As measured, Bi2O3 (P-421c) has a band gap of 2.58 eV (β, tetragonal). HSEsol predicts that beta-Bi2O3 has a theoretical smallest direct gap of 2.551 eV.